Computed values

According to r²SCAN+rVV10, a single Pt adatom on Mo(110) under 1.5% of biaxial compression has a nearest-neighbor Mo distance at the lowest-energy site of 2.51 Å, a height above the topmost atom of the clean surface at the most stable adsorption site of 1.92 Å, a Bader charge q in the most favorable site of -0.79 e and an adatom local spin magnetic moment, magnitude, by Hirshfeld analysis at the energetically most favourable site of 0.00 μB.